Calculated properties

r2SCAN+SOC predicts that the (11-20) surface of CaPdAgZn (R3m) (6.6 Å film) has a work function φ of 3.89 eV.

HSE gives an Y2SrF8(001) slab (No. 5) (film thickness 10.3 Å) a theoretical bandgap of 8.55 eV.